Calculations on monoclinic AlGa2ScCa4O10 (P21/c) with DFT-PBEsol yield a B0 of 134 GPa.
Calculations on orthorhombic Cu3BaKO6 (Cmcm) with r2SCAN+U yield a modulus of rigidity of 22 GPa and a Young's modulus of 59 GPa.